r2SCAN molecular dynamics run on fluorinated (-111) facet of m-ZrO₂ carrying 18.0 F per nm², recoil ejection of F from the surface, kick along the outward normal to the F atom, which has 2 F-Zr bonds to the surface and lies 0.86 Å below the highest atom, 1.33 nm² cell at 0 K, one trajectory after a recoil of 8.146 eV finished: displacement of F along the outward surface normal after 65.6 fs = 3.51 Å
r2SCAN molecular dynamics run on pristine Ge(100) in the p(2×2) buckled-dimer reconstruction after an uptake of 1.6 HF nm⁻², recoil ejection of F from the surface, kick along the outward normal to the F atom, which has 1 F-Ge bond to the surface and is outermost, 1.28 nm² cell at 0 K, one trajectory after a recoil of 5.227 eV finished: displacement of F along the outward surface normal after 7.75 fs = 0.53 Å, displacement of F along the outward surface normal after 16.65 fs = 1.04 Å, displacement of F along the outward surface normal after 27.15 fs = 1.52 Å, displacement of F along the outward surface normal after 40.65 fs = 2.03 Å, displacement of F along the outward surface normal after 55.65 fs = 2.52 Å